{"formula": "loss of one F atom from adsorbed PFO to the Mo(110) surface, leaving PO* and F*", "xc": "rev-vdW-DF2", "remark": "this method missed its lab check", "activation barrier from the adsorbed reactant [eV]": 0.60}
{"formula": "cyclo[C(CH2CH3)CH2CH2CH2CHCH]* → cyclo[C(CH2CH3)CH2CH2CHCHCH]* + H* on Ru(10-11)", "xc": "r2SCAN+rVV10//rev-vdW-DF2", "remark": "the same calculation in rev-vdW-DF2 missed its lab check", "activation barrier from the adsorbed reactant [eV]": 0.09}